First-principles data

Crystal  Symmetry  System  Theory  Remark  Result  measured
ordered Ga<sub>0.75</sub>Al<sub>0.25</sub>As  No. 115  S-for-As substitution (next to 2 Al and 2 Ga), 1 in 16  r²SCAN  -  lattice parameter along the a axis 4.024 Å; length of lattice vector c 11.27 Å; ⟨d⟩ from the doped site to its 4 NNs 2.466 Å; ΔV/V (per-atom volumes) 0.047 %  -
Ti<sub>2</sub>Rh intermetallic  No. 139  -  r2SCAN+D3(BJ)-ATM  -  average volume per atom 15 Å³/atom  -
andalusite (Al<sub>2</sub>SiO<sub>5</sub>)  -  H-for-O substitution (site 4 of 4), 1 in 20  r2SCAN+D3(BJ)  -  net spin magnetic moment per cell 1 μ_B; largest local spin magnetic moment μ<sub>spin</sub> 0.157 μ_B  -
ordered Sc<sub>0.625</sub>In<sub>0.25</sub>Al<sub>0.125</sub>N  No. 21  C-for-N substitution (next to 1 Al, 1 In and 4 Sc), 1 in 16  HSE  doubtful: it includes the strain energy of another functional's geometry  energy of substitution 4.2 eV  -
ordered Cd<sub>0.8</sub>Hg<sub>0.2</sub>Te<sub>0.2</sub>S<sub>0.2</sub>Se<sub>0.6</sub>  No. 6  -  r²SCAN  -  formation energy from the elements -0.6 eV per atom  -
minium (Pb<sub>3</sub>O<sub>4</sub>)  -  -  LDA  doubtful: it includes the strain energy of another functional's geometry  formation energy from the elements -1.3 eV per atom  formation enthalpy = -172.4 kcal/mol (291 K)
RaPtBr<sub>5</sub>Cl  No. 8  -  HSE  -  average volume per atom 33 Å³/atom  -
Ag<sub>3</sub>PSe<sub>4</sub>  No. 31  (100) surface, 7.8 Å film  LDA  doubtful: it includes the strain energy of another functional's geometry  surface formation energy 0.4 J/m2  -
ScGa4Al3N8  Cm  neutral Ga vacancy (site 4 of 4), 32-atom cell  r²SCAN  -  net spin magnetic moment per cell 3 μ_B; largest local spin magnetic moment μ<sub>spin</sub> 0.580 μ_B  -
Hf<sub>5</sub>PtZn<sub>4</sub> intermetallic  No. 123  -  GGA-PBEsol  -  average volume per atom 17 Å³/atom  -
calcium tin selenide Ca<sub>3</sub>SnSe<sub>4</sub>  No. 123  (110) surface, 14.7 Å film  HSE03  -  calculated E<sub>g</sub> (direct) 1.003 eV  -
lithium praseodymium oxide LiPrO<sub>2</sub>  No. 14  -  MACE-MPA-0 (machine-learned potential)  -  average volume per atom 13 Å³/atom  -
(010) monoclinic AlCl₅Y₄ surface  C2/m  slab thickness = 5.6 Å  HISS  -  average DOS within approximately ±0.2 eV of the Fermi level 0.549 states/eV per atom  -
Fe<sub>2</sub>Co intermetallic  No. 187  (11-20) surface, 3.6 Å film  GGA-PBEsol  doubtful: the cells may differ in a second way, such as a distortion that only some of them made, so their differences needn't come from the stated change  average DOS within approximately ±0.2 eV of the Fermi level 0.934 states/eV per atom; DOS spin polarization near E<sub>F</sub> -55.66 %  -
In<sub>5</sub>Al<sub>2</sub>NP<sub>6</sub>  No. 1  -  AM05  -  calculated maximum gap around the Fermi energy 0.367 eV; calculated electronic gap between occupied and empty levels 0.367 eV  -
manganese cobalt iridium silicide Mn<sub>3</sub>CoIr<sub>2</sub>Si<sub>6</sub>  No. 12  -  MACE-MPA-0 (machine-learned potential)  -  formation energy from the elements -0.4 eV per atom  -
cesium strontium cadmium arsenide Cs<sub>2</sub>SrCdAs<sub>2</sub>  No. 115  Rb-for-Cs substitution, 1 in 8  PET-MAD-S 1.6+D3(BJ) (machine-learned potential)  -  energy of substitution 0.1 eV  -
NbCo intermetallic  No. 51  -  GGA-PBEsol  -  average DOS within approximately ±0.4 eV of the Fermi level 1.109 states/eV per atom  -
barium ruthenium germanide BaRu<sub>2</sub>Ge<sub>2</sub>  No. 70  (100) surface, 9.5 Å film  AM05  doubtful: it includes the strain energy of another functional's geometry  surface formation energy 1.4 J/m2  -
rhodium platinum nickel germanide RhPtNi<sub>2</sub>Ge<sub>2</sub>  No. 99  neutral Rh vacancy, 24-atom cell, from the pure elements  PET-OMat-S (machine-learned potential)  -  formation energy E<sub>f</sub> 0.9 eV  -
TaWS<sub>2</sub>Se<sub>2</sub>  No. 156  neutral S on the Se site (next to 3 W), 24-atom cell  r2SCAN+D3(BJ)  -  average DOS within approximately ±0.4 eV of the Fermi level 0.342 states/eV per atom  -
In2GaP2Sb  I-4m2  (100) surface, 10.5 Å film  GGA-PBEsol  -  surface formation energy 0.5 J/m2  -
Ru<sub>4</sub>CoAl<sub>5</sub> intermetallic  No. 123  (110) surface, 8.3 Å film  r²SCAN  -  surface formation energy 2.4 J/m2  -
WAl<sub>5</sub> intermetallic  No. 182  La-for-W substitution, 25% La  r²SCAN  -  average DOS within approximately ±0.4 eV of the Fermi level 0.284 states/eV per atom  -